Within DFT (r2SCAN), ZrMnPt6 (P4/mmm, #123) (elements: Mn and Pt) is found to have a ΔE for the lowest-energy Mn↔Pt site swap of 1.40 eV.